First-principles data

- In3As2Sb (P3m1): MACE-MPA-0 (machine-learned potential) E$_{f}$ -0.18 eV/atom
- ordered Sn$_{0.125}$Ge$_{0.125}$Si$_{0.75}$O$_{2}$ (#5): RPBE E$_{f}$ -2.23 eV/atom
- ordered Ga$_{0.5}$Al$_{0.5}$P (#122): DFT-PBE V/N 21.1 A^3/atom
- Ga$_{10}$AlSbP$_{12}$ (#1): revPBE (remark: doubtful: it includes the strain energy of another functional's geometry) E$_{f}$ -0.30 eV/atom
- Mo$_{3}$S$_{5}$Se (#8), nanosheet, 1L: GLLB-SC calculated smallest direct gap 2.373 eV
- HfZrS2Te2 (Pm), sheet, 1 layer: DFT (LDA) (remark: doubtful: it includes the strain energy of another functional's geometry) E$_{f}$ -1.22 eV/atom
- W2S3Se (P3m1), neutral S vacancy (site 3 of 3), 24-atom cell, from the pure elements: PET-MAD-S 1.6+D3(BJ) (machine-learned potential) E$_{form}$ 3.86 eV
- InAl$_{2}$P$_{3}$ (#44), (100)-oriented surface, 4.0 Å thin film: HSE06@PBE conduction band minimum below the vacuum level 3.36 eV
- PtAu (#123), (101)-oriented surface, 6.4 Å thin film: DFT-PBEsol E$_{vac}$ − E$_{F}$ 5.26 eV
- alpha-Al2O3 (R-3c): PW91 calculated band gap 6.12 eV; vs measured: band gap 9.1 eV (corundum, 300 K, normal-incidence specular reflectance)
- Ti$_{6}$C$_{5}$N (#164), Hf-on-Ti substitution (Hf$_{Ti}$) (site 3 of 3), 16.7% Hf doping: rSCAN electronic density of states near the Fermi level (within about 0.4 eV) 0.188 states/eV per atom
- ordered W$_{0.5}$Mo$_{0.5}$Se$_{2}$ (#51), nanosheet, 2-layer slab: revTPSS conduction band minimum below the vacuum level 3.94 eV
- ordered Cd$_{0.6}$Zn$_{0.4}$Se$_{0.8}$Te$_{0.2}$ (#8): PET-MAD-S 1.6 (machine-learned potential) bulk modulus 49 GPa
- GaAl4As5 (Imm2): DFT-PBEsol (remark: doubtful) electron effective mass 0.32 m_0
- Sc$_{2}$O$_{3}$ (#167), (0001)-oriented surface, 9.6 Å thin film: DFT-PBE surface formation energy 1.21 J/m^2
- ZrO2 (Pca21), (100) surface, 10.5 Å film: vdW-DF-cx valence band maximum below the vacuum level 7.13 eV